Computed values

Crystal  Case  Method  Remark  ¹⁷O quadrupolar coupling constant C_Q [MHz]  Quadrupolar asymmetry parameter ηQ
InGaZnO4 (amorphous, low density, 5.53 g/cm³)  O atom (bonded to 1 In, 1 Ga and 2 Zn; 3.24 Å from the defect) at interstitial H (charge -1; as H on metal; nearest metals Ga at 1.6 Å, Zn at 2.0 Å, Ga at 2.6 Å, Zn at 3.1 Å and In at 3.2 Å)  r²SCAN  such values missed their lab check; a learned potential made the glass; usually not the lowest form at this charge  1.84  0.66